DFT results

We ran r²SCAN+U fit to orders on bixbyite-type Cr2O3 (transition: Curie) and found that its TC^MFA (total-energy mapping) is 81 K, its Weiss temperature θ from a fit to spin-configuration energies is 80 K, its magnon band width W_mag (fit to spin configurations) is 22 meV and its spin-wave stiffness D from energy mapping is 19 meV Å². Experimentally, Cr2O3 (Al2O3 type, R-3c) has a Curie-Weiss temperature of -485 K.
We ran r²SCAN fit to orders, mean field on tetragonal CrSBr [P42/mmc] (transition: Curie) and found that its TC^MFA (total-energy mapping) is 262 K.
When rhombohedral Tl2CoFeO6 (thallium cobalt iron oxide) [R3] (transition: Curie) is calculated with r²SCAN+U fit to orders, the TC^MFA (total-energy mapping) is 178 K, the Weiss temperature θ from a fit to spin-configuration energies is 178 K, the magnon band width W_mag (fit to spin configurations) is 37 meV and the spin-wave stiffness D from energy mapping is 99 meV Å².